With r2SCAN on HSE06 geometries, we obtain for V_Mg in rock-salt magnesia (charge +2, spin 2, about D4h symmetry, nucleus: Mg with 6 O at 2.06 to 2.11 Å, 4.74 Å from the atom with the most spin, mean of 2 alike) (remark: HSE06, which gave the structure, may spread the hole too far; the isotropic part lacks core polarization) a ²⁵Mg isotropic hyperfine coupling constant of 0.45 MHz and a magnesium-25 anisotropic HFCC b defined by A∥ = a_iso + 2b of -0.11 MHz.